Formula; Space group; Method; Result
alpha-MnAs; P63/mmc; r2SCAN; "rms displacement of Mn along c at 298 K 0.079 Å; u_rms of Mn perpendicular to c at 298 K 0.093 Å; rms displacement of As along c at 298 K 0.094 Å; u_rms of As perpendicular to c at 298 K 0.081 Å"
CuCo2(PO4)2; P-1; r2SCAN+U; "root-mean-square displacement of phosphorus atoms along a at 298 K 0.066 Å; rms displacement u_rms of P along [010] at T = 298 K 0.071 Å; rms displacement of P along c at 298 K 0.071 Å; root-mean-square displacement of oxygen atoms along a at 298 K 0.088 Å; rms displacement u_rms of O along [010] at T = 298 K 0.089 Å; rms displacement of O along c at 298 K 0.093 Å"
Bi4O3(BO3)2; P2_1/c; r2SCAN; "root-mean-square displacement of oxygen atoms along a at 298 K 0.105 Å; rms displacement u_rms of O along [010] at T = 298 K 0.127 Å; rms displacement of O along c at 298 K 0.096 Å"
ScWO4; Cmmm; r2SCAN+U; "root-mean-square displacement of scandium atoms along a at 298 K 0.074 Å; rms displacement u_rms of Sc along [010] at T = 298 K 0.064 Å; rms displacement of Sc along c at 298 K 0.061 Å; root-mean-square displacement of tungsten atoms along a at 298 K 0.053 Å; rms displacement u_rms of W along [010] at T = 298 K 0.058 Å; rms displacement of W along c at 298 K 0.054 Å"
CaV2O4; Fddd; r2SCAN+U; "root-mean-square displacement of oxygen atoms along a at 298 K 0.083 Å; rms displacement u_rms of O along [010] at T = 298 K 0.080 Å; rms displacement of O along c at 298 K 0.080 Å"
Ni3CoF8; C222; r2SCAN+U; "root-mean-square displacement of nickel atoms along a at 298 K 0.090 Å; rms displacement u_rms of Ni along [010] at T = 298 K 0.089 Å; rms displacement of Ni along c at 298 K 0.079 Å; root-mean-square displacement of cobalt atoms along a at 298 K 0.109 Å; rms displacement u_rms of Co along [010] at T = 298 K 0.091 Å; rms displacement of Co along c at 298 K 0.077 Å"
La3CdAlS7; P6_3; r2SCAN; "rms displacement of La along c at 298 K 0.103 Å; u_rms of La perpendicular to c at 298 K 0.091 Å; rms displacement of Cd along c at 298 K 0.096 Å; u_rms of Cd perpendicular to c at 298 K 0.106 Å; rms displacement of Al along c at 298 K 0.082 Å; u_rms of Al perpendicular to c at 298 K 0.097 Å"
Ba3PtAl10O20; C2/m; r2SCAN; "root-mean-square displacement of barium atoms along a at 298 K 0.083 Å; rms displacement u_rms of Ba along [010] at T = 298 K 0.097 Å; rms displacement of Ba along c at 298 K 0.100 Å; root-mean-square displacement of platinum atoms along a at 298 K 0.058 Å; rms displacement u_rms of Pt along [010] at T = 298 K 0.051 Å; rms displacement of Pt along c at 298 K 0.046 Å"
Zr3Ni4Sb2As2; I-42m; r2SCAN; "rms displacement of As along c at 298 K 0.064 Å; u_rms of As perpendicular to c at 298 K 0.079 Å"
Ba3Mn2S7; I4/mmm; r2SCAN; "rms displacement of Ba along c at 298 K 0.101 Å; u_rms of Ba perpendicular to c at 298 K 0.113 Å; rms displacement of Mn along c at 298 K 0.103 Å; u_rms of Mn perpendicular to c at 298 K 0.092 Å; rms displacement of S along c at 298 K 0.120 Å; u_rms of S perpendicular to c at 298 K 0.117 Å"
CaPdIn; Pnma; r2SCAN; "root-mean-square displacement of indium atoms along a at 298 K 0.104 Å; rms displacement u_rms of In along [010] at T = 298 K 0.101 Å; rms displacement of In along c at 298 K 0.095 Å"
X2-Er2SiO5; C2/c; r2SCAN; "root-mean-square displacement of erbium atoms along a at 298 K 0.067 Å; rms displacement u_rms of Er along [010] at T = 298 K 0.071 Å; rms displacement of Er along c at 298 K 0.064 Å; root-mean-square displacement of silicon atoms along a at 298 K 0.062 Å; rms displacement u_rms of Si along [010] at T = 298 K 0.062 Å; rms displacement of Si along c at 298 K 0.069 Å"